Computed values

| crystal | space group | theory | net magnetization [μ_B/atom] |
|---|---|---|---|
| Y6Al2BC | Fm-3m | DFT-r2SCAN | 0.00 |